Crystal, Symmetry, System, Theory, Result
SrGa3Al4, P4/mmm, -, PBEsol, incompressibility 63 GPa
CdZn4S2Te3, R3m, +1.6% biaxial strain in the (10-10) plane, SCAN0, calculated band gap Eg 2.01 eV
ordered Mo0.5W0.5Ge2, Cmmm, at 9 GPa, PET-OMat-S (machine-learned potential), lowest Γ-point phonon frequency excluding acoustic modes (imaginary reported as negative) 128.8 1/cm
ordered Sc0.5Al0.5N, P-4m2, +1% biaxial strain in the (110) plane, PBEsol on HSE06 bands + spin-orbit coupling, μp at 300 K (isotropic average) 57.69 cm² V⁻¹ s⁻¹; ⟨μh⟩ in the strained plane (300 K) 72.42 cm² V⁻¹ s⁻¹; out-of-plane hole mobility at 300 K (normal to the strain plane) 28.22 cm² V⁻¹ s⁻¹
Hf5Ga2C3, R-3m, -, PBEsol, incompressibility 161 GPa
La2Co2Al, Immm, -, r2SCAN, ΔHf -0.11 eV/atom
MgCu2SnTe4, I-42m, -, PET-OMAD-S (machine-learned potential), volume 29.4 Å3/atom
CsK2I3, P-3m1, -, DSH, calculated band gap Eg 6.57 eV